Calculated properties

At the revPBE level, monoclinic LuYTa<sub>2</sub>O<sub>8</sub> [C2] (remark: doubtful) shows an electron band mass of 1.44 m_0.
At the PBEsol level, trigonal ordered Ge<sub>0.25</sub>Si<sub>0.75</sub>C [P3m1] (+1.5% uniaxial strain along [0001], other dimensions held) shows an electron band mass of 0.35 m_0.
According to GLLB-SC, monoclinic ordered Mg<sub>0.25</sub>Zn<sub>0.75</sub>O [Pm] (+1.5% biaxial strain in the (010) plane) has an electron band mass of 0.30 m_0.
According to PBE, tetragonal Ba<sub>2</sub>PbSn<sub>3</sub>O<sub>9</sub> [P4/mmm] (at 2.5 GPa) has an electron band mass of 0.20 m_0.
According to PBE+D3, Cd2Zn2S3Se [Pmm2] has an electron band mass of 0.14 m_0.
At the PBE+U level, Mg2SeSO8 [Amm2] shows an electron band mass of 0.68 m_0.
According to PBE+D4, orthorhombic K<sub>2</sub>NaGaP<sub>2</sub> [Ibam] (+3% uniaxial strain along [010]) has an electron band mass of 0.17 m_0.
At the optB88-vdW level, LiInO2 [P41212] shows an electron band mass of 0.34 m_0.
At the AM05 level, orthorhombic Ta<sub>3</sub>VS<sub>10</sub> [Amm2] (remark: doubtful) shows an electron band mass of 1.60 m_0.
At the PBE level, HfSiC2 [P63mc] (-1.6% biaxial strain in the (0001) plane) (remark: doubtful) shows an electron band mass of 0.29 m_0.
At the PBEsol level, trigonal Au<sub>2</sub>BiGaO<sub>4</sub> [P-3m1] (remark: doubtful: the gap is so narrow that the bands may be inverted) shows an electron band mass of 0.45 m_0.
According to mBJ, orthorhombic Sr<sub>2</sub>CdP<sub>2</sub> [Ibam] (on the lattice of Sr2ZnP2) has an electron band mass of 0.60 m_0.
At the PBEsol level, orthorhombic Ag<sub>3</sub>NaS<sub>2</sub> [Ibam] (on the lattice of Ag3CuS2) shows an electron band mass of 0.33 m_0.
According to PBE, orthorhombic PbGe<sub>3</sub>O<sub>8</sub> [Cmmm] (on the lattice of PbSi3O8) has an electron band mass of 0.24 m_0.
According to PBEsol, LiNbO3-type ZnGeO<sub>3</sub> (+2% biaxial strain in the (0001) plane, other dimensions held) has an electron band mass of 0.20 m_0.
At the r2SCAN level, rhombohedral GaF<sub>3</sub> shows an electron band mass of 0.51 m_0.
At the PBE+D3(BJ) level, SiS2-type BeBr<sub>2</sub> (remark: doubtful: the result may have an error that comes from the set-up or the analysis) shows an electron band mass of 0.42 m_0.
At the r2SCAN level, rhombohedral BaAl<sub>2</sub>TiO<sub>6</sub> [R32] shows an electron band mass of 1.08 m_0.
According to PBEsol, Ba2SrTi3O9 [Cmmm] (-1.2% uniaxial strain along [100]) has an electron band mass of 0.55 m_0.
At the PBEsol level, monoclinic Na<sub>6</sub>SnWO<sub>8</sub> [P2] (-1.2% biaxial strain in the (001) plane) (remark: doubtful) shows an electron band mass of 1.14 m_0.
According to GFN1-xTB (tight binding), tetragonal ordered Ge<sub>0.1</sub>Si<sub>0.9</sub> [I-4m2] (+1.6% uniaxial strain along [100]) has an electron band mass of 0.37 m_0.
At the r2SCAN level, cubic BaTiO3 [Pm-3m] (-1.5% biaxial strain in the (001) plane) shows an electron band mass of 0.61 m_0. In the lab, BaTiO3 (P4mm) shows an electron mass of 6.5 m_e (n-type).
At the PBE level, hexagonal ordered W<sub>0.75</sub>Mo<sub>0.25</sub>Te<sub>2</sub> [P-6m2] (+2.4% uniaxial strain along [11-20]) shows an electron band mass of 0.78 m_0.
According to r2SCAN, orthorhombic V<sub>2</sub>O<sub>5</sub> [Pmmn] has an electron band mass of 2.76 m_0.
According to rev-vdW-DF2, rhombohedral NaLiNb<sub>2</sub>O<sub>6</sub> [R3] (+3.6% biaxial strain in the (0001) plane, other dimensions held) has an electron band mass of 1.30 m_0.
According to PBE, MgZnO2 [Cm] (+1.5% uniaxial strain along [100]) has an electron band mass of 0.26 m_0.
According to SCAN, RbLiTa2O6 [Pmm2] (+1% uniaxial strain along [100]) has an electron band mass of 0.50 m_0.
At the PBEsol level, SnAl2GeO6 [R3] shows an electron band mass of 0.70 m_0.
According to PBE, orthorhombic HfZr<sub>2</sub>SiO<sub>8</sub> [C222] has an electron band mass of 0.87 m_0.
According to GFN1-xTB (tight binding), trigonal ordered Sn<sub>0.125</sub>Si<sub>0.875</sub>C [P3m1] (-2.4% biaxial strain in the (0001) plane) has an electron band mass of 0.82 m_0.
According to PBE+D3(BJ), orthorhombic Sb<sub>2</sub>SiO<sub>5</sub> [Imm2] has an electron band mass of 0.56 m_0.
According to PBEsol, Sr2ZrTiO6 [I4/m] (-0.75% uniaxial strain along [110]) (remark: doubtful) has an electron band mass of 0.76 m_0.